DFT results

vdW-DF2 gives trigonal Li2SiF6 (space group P-31m) a modulus of rigidity (Hill average) of 44.18 GPa, a Hill Young's modulus E_H of 109.4 GPa, an elastic stiffness constant C11 of 122.7 GPa, an elastic stiffness constant C12 of 35.65 GPa and an elastic stiffness constant C13 of 37.12 GPa.